Calculated properties

Q: What does harmonic transition-state theory on RPBE//rev-vdW-DF2 give for the conversion of surface-bound MoOF4 and Si(CH3)3 into surface-bound MoOF3 and SiF(CH3)3 on Mo(110) (remark: only an estimate, as no saddle converged)?
A: The log10 of the forward rate constant in s⁻¹ at 200 °C, per site at unit coverages is 7.5, the log10 of the forward rate constant in s⁻¹ at 300 °C, per site at unit coverages is 8.6, the log10 of the forward rate constant in s⁻¹ at 400 °C, per site at unit coverages is 9.4 and the log10 of the reverse rate coefficient in s⁻¹ per surface site at 300 °C, for unit coverages of the reacting species is -0.6.

Task: estimate the harmonic transition-state theory on RPBE//rev-vdW-DF2 result for the surface reaction CCHC_ads → CHC_ads + C_ads over Ru(0001).
Answer: log10 k_f(200 °C) in s⁻¹ 3.7, log10 k_f(300 °C) in s⁻¹ 5.5, log10 k_f(400 °C) in s⁻¹ 6.7 and log10 of the reverse rate coefficient in s⁻¹ per surface site at 300 °C, for unit coverages of the reacting species 2.3

Task: estimate the harmonic transition-state theory on rev-vdW-DF2 result for the reaction Si2* → 2 Si* on Si-terminated tetragonal MoSi2(112) (remark: this method missed its lab check on barriers; the surface itself rearranges; the saddle has no imaginary mode on a rigid slab).
Answer: log10 k_f(200 °C) in s⁻¹ 10.7, log10 k_f(300 °C) in s⁻¹ 11.1 and log10 k_f(400 °C) in s⁻¹ 11.4

Task: estimate the harmonic transition-state theory on r2SCAN+rVV10//rev-vdW-DF2 result for the reaction Rh(cod)(Cp)* → Rh(cyclo[CH2CH2CHCHCH2CHCHCH])(Cp)* + H* on Rh(111) precovered with 1.3 (Cp) per nm² (1.57 nm² cell, cod: 1,5-cyclooctadiene) (remark: the same calculation in rev-vdW-DF2 missed its lab check on clean surfaces' barriers; the slab's lower magnetic state isn't used; may be too fast, as any rise to the separated fragments isn't counted).
Answer: log10 k_f(200 °C) in s⁻¹ 6.4, log10 k_f(300 °C) in s⁻¹ 7.7 and log10 k_f(400 °C) in s⁻¹ 8.5